DFT results

Compound, Space group, System, Theory, Remark, Result
B19 MoRh, -, "+2% biaxial strain in (100), no Poisson relaxation", r²SCAN, -, average DOS within approximately ±0.2 eV of the Fermi level 0.839 states/eV per atom; mean Fermi speed 4.807 10⁵ m/s; E(ε) − E(0) 21.95 meV atom⁻¹; mean in-plane normal stress in the tension-positive convention 11.78 GPa
V7Ag, Im-3m, -, r²SCAN+SOC, -, average DOS within approximately ±0.2 eV of the Fermi level 1.274 states/eV per atom
Ti5Ta, Amm2, -, r²SCAN, -, average DOS within approximately ±0.2 eV of the Fermi level 1.252 states/eV per atom
VRuCoAg, Pmmm, -, AM05, -, average DOS within approximately ±0.2 eV of the Fermi level 0.768 states/eV per atom; mean Fermi speed 2.568 10⁵ m/s; spin polarization ratio near the Fermi energy -54.26 %; largest atomic spin magnetic moment 1.008 μB
CdGa2SiO6, P-6m2, at the lattice parameters of ZnGa2SiO6, rev-vdW-DF2, -, average DOS within approximately ±0.2 eV of the Fermi level 0.075 states/eV per atom
Y2CoNi4Sn3, P-4m2, -, r²SCAN, -, average DOS within approximately ±0.2 eV of the Fermi level 0.685 states/eV per atom; spin polarization ratio near the Fermi energy -12.49 %; largest atomic spin magnetic moment 2.005 μB
Co4Pt3Mn2, C2/m, "(001) biaxial strain, ε = -2.4%", HSE, -, average DOS within approximately ±0.2 eV of the Fermi level 0.305 states/eV per atom; spin polarization ratio near the Fermi energy -30.13 %; largest atomic spin magnetic moment 3.903 μB
La2As, I4/mmm, -, r²SCAN, -, average DOS within approximately ±0.2 eV of the Fermi level 1.187 states/eV per atom
TlTe (thallium monotelluride), I4/mcm, at the lattice parameters of TlSe, GGA-PBEsol, -, average DOS within approximately ±0.2 eV of the Fermi level 0.218 states/eV per atom
GdScSi, I4/mmm, "+4.5% biaxial strain in (001), no Poisson relaxation", GGA-PBEsol, -, average DOS within approximately ±0.2 eV of the Fermi level 0.979 states/eV per atom; spin polarization ratio near the Fermi energy 6.11 %; largest atomic spin magnetic moment 6.972 μB; E(ε) − E(0) 44.14 meV atom⁻¹; mean in-plane normal stress in the tension-positive convention 6.511 GPa
inverse Heusler Mn2CoGe, F-43m, +3.6% uniaxial strain along [110], r²SCAN, -, average DOS within approximately ±0.2 eV of the Fermi level 0.707 states/eV per atom; mean Fermi speed 3.310 10⁵ m/s; spin polarization ratio near the Fermi energy -30.04 %; largest atomic spin magnetic moment 3.125 μB
Hf3Co, Cmcm, -, BLYP, -, average DOS within approximately ±0.2 eV of the Fermi level 1.262 states/eV per atom
V2MoAl, P4_2/mmc, under uniaxial strain of -0.5% in the [110] direction, DFT-LDA, -, average DOS within approximately ±0.2 eV of the Fermi level 1.464 states/eV per atom
Ta3B4, Immm, +4.5% shear strain between [100] and [001], GGA-PBEsol, -, average DOS within approximately ±0.2 eV of the Fermi level 0.254 states/eV per atom; E(ε) − E(0) 13.77 meV atom⁻¹; shear stress 9.539 GPa
MoMnFeZn, F-43m, "(001) biaxial strain, ε = -3%", MS2, doubtful, average DOS within approximately ±0.2 eV of the Fermi level 0.680 states/eV per atom; mean Fermi speed 2.088 10⁵ m/s; spin polarization ratio near the Fermi energy -8.49 %; largest atomic spin magnetic moment 3.044 μB; E(ε) − E(0) 1.612 meV atom⁻¹; mean in-plane normal stress in the tension-positive convention 0.331 GPa
Ba2In5Al3, P-4m2, "(001) biaxial strain, ε = -0.75%", MGGAC, doubtful, average DOS within approximately ±0.2 eV of the Fermi level 0.213 states/eV per atom
NiAs-type beryllium telluride, -, -, HSE03, -, average DOS within approximately ±0.2 eV of the Fermi level 0.112 states/eV per atom
L12 Pt3Al, -, "+2% biaxial strain in (111), no Poisson relaxation", r²SCAN, -, average DOS within approximately ±0.2 eV of the Fermi level 0.691 states/eV per atom; mean Fermi speed 3.893 10⁵ m/s; mean in-plane normal stress in the tension-positive convention 10.04 GPa
Mn2CoFe3, Cmmm, -, r²SCAN, -, average DOS within approximately ±0.2 eV of the Fermi level 0.764 states/eV per atom; spin polarization ratio near the Fermi energy -33.15 %; largest atomic spin magnetic moment 3.131 μB
MgCoPI, Pmm2, -, DFT-LDA, -, average DOS within approximately ±0.2 eV of the Fermi level 0.788 states/eV per atom; mean Fermi speed 2.260 10⁵ m/s; spin polarization ratio near the Fermi energy -49.75 %; largest atomic spin magnetic moment 1.587 μB
BaSrZn2Sn2, P-3m1, -, LAK, -, average DOS within approximately ±0.2 eV of the Fermi level 0.195 states/eV per atom
Mg3Y3PtCuAl, P-6, -, DFT-LDA, doubtful, average DOS within approximately ±0.2 eV of the Fermi level 0.830 states/eV per atom
YSi2 (yttrium disilicide), P6/mmm, under uniaxial strain of +1% in the [0001] direction, HSE, -, average DOS within approximately ±0.2 eV of the Fermi level 0.553 states/eV per atom; mean Fermi speed 7.518 10⁵ m/s; E(ε) − E(0) 0.671 meV atom⁻¹; uniaxial stress (tension positive) 0.995 GPa
LaSi4C4, P-6m2, -, N12, -, average DOS within approximately ±0.2 eV of the Fermi level 0.357 states/eV per atom
YMn2O6, P-31m, -, GGA-PBEsol, -, average DOS within approximately ±0.2 eV of the Fermi level 0.540 states/eV per atom; spin polarization ratio near the Fermi energy 100 %; largest atomic spin magnetic moment 2.373 μB
PbHgTe2, P4/mmm, -, BEEF-vdW, -, average DOS within approximately ±0.2 eV of the Fermi level 0.561 states/eV per atom
PdPt4, C2/m, -, OFR2, -, average DOS within approximately ±0.2 eV of the Fermi level 1.837 states/eV per atom
alpha-Sr2VO4, I4/mmm, -, OFR2, -, average DOS within approximately ±0.2 eV of the Fermi level 0.314 states/eV per atom; spin polarization ratio near the Fermi energy 85.16 %; largest atomic spin magnetic moment 0.859 μB
Hf2W2C3, C2/m, -, r²SCAN, -, average DOS within approximately ±0.2 eV of the Fermi level 0.382 states/eV per atom
HfNi2Si2, I4/mmm, under uniaxial strain of -1% in the [110] direction, SG4, -, average DOS within approximately ±0.2 eV of the Fermi level 0.541 states/eV per atom; E(ε) − E(0) 0.871 meV atom⁻¹; uniaxial stress (tension positive) -2.285 GPa
LaZnGa, Imm2, -, GGA-PBEsol, -, average DOS within approximately ±0.2 eV of the Fermi level 0.546 states/eV per atom
TiSi (titanium monosilicide), Pm-3m, -, r²SCAN+SOC, -, average DOS within approximately ±0.2 eV of the Fermi level 1.414 states/eV per atom